According to r2SCAN+rVV10, Cu2CdSiTe2Se2 (space group Fmm2) has a bulk modulus of 62 GPa. According to DFT (r2SCAN), rhombohedral CdIn4As4Se (space group R3m, #160) has an electronic permittivity by r2SCAN of 12.31. According to DFT (r2SCAN), skutterudite Sn3Ir2Se3 (10-11) has a surface energy of 1.03 J/m2. According to DFT (r2SCAN), hexagonal V2CuC (space group P63/mmc, #194) has a phonon-limited resistivity at 300 K along the best direction in r2SCAN, with any correction for spin-orbit coupling of 28.37 μΩ cm. At the DFT (r2SCAN) level, LaCCl (space group C2/m) shows a volume of 24.1 Å³/atom. According to hybrid DFT (HSE06), trigonal BaMg2Bi2 (space group P-3m1, #164) (remark: with a line 90% as strong at 52 cm⁻¹) has a frequency of the strongest Raman line in HSE06 of 202 cm⁻¹. At the DFT (r2SCAN) level, the (110) surface of Y2Mo3Ge4 (space group P21/c) shows a work function of 2.92 eV. At the DFT (r2SCAN) level, tetragonal Mn8Ir (space group I4/mmm, #139) shows a bulk modulus of 89 GPa. According to r2SCAN, for the best-conducting or the mean polarisation, monoclinic Zr4N5 (space group C2/m, #12) (remark: above a zero of ε1 at 1.49 eV that is too damped to count) has an energy of the lowest plasmon for the best-conducting or the mean polarisation of 14.90 eV. At the ensemble Monte Carlo (on r2SCAN's valleys corrected by HSE06, with an input set by hand) level, BaCa2P2 (space group P-3m1) (bands: hse06, direction: fastest, kelvin: 600, field: 100, length: 50, screening: 0) (remark: with an input chosen by hand) shows an electron mobility along the field by Monte Carlo at 600 K of 250 cm²/(V s). At the DFT (r2SCAN) level, MgBe2Se3 (space group Cc) shows a lattice thermal conductivity in its best direction at 300 K by the Boltzmann equation in r2SCAN of 20.05 W/(m K). According to hybrid DFT (HSE06), CuGeAsS (space group R3m) (temperature: 300) has a lattice thermal conductivity along c at 300 K by the Boltzmann equation in HSE06 of 9.37 W/(m K). According to Boltzmann equation in r2SCAN, tetragonal ordered MgTe0.75Se0.25 (space group P-4m2, #115) has a share of the lattice thermal conductivity that is tunnelling between modes at 300 K by the Boltzmann equation in r2SCAN of 0.53 %, a ratio of the best direction's lattice thermal conductivity to the worst's at 300 K by the Boltzmann equation in r2SCAN of 1.24, a lattice thermal conductivity in its worst direction at 300 K by the Boltzmann equation in r2SCAN of 10.08 W/(m K), a mean width of the phonons, as a share of their frequency, at 300 K by the Boltzmann equation in r2SCAN of 0.73 % and a mean lattice thermal conductivity in r2SCAN at 300 K of 11.7 W/(m K). According to r2SCAN+D4, tetragonal Sc4SbTe3 (space group I4/mmm, #139) has a computed band gap of 0.00 eV. At the hybrid DFT (HSE06) level, cubic Rb3BiO3 (space group P213, #198) shows a magnetic moment of 0.00 μB/atom. According to r2SCAN+rVV10, trigonal Mg2ZrN2 (space group P-3m1, #164) has a shear modulus of 63 GPa and a Young's modulus of 161 GPa.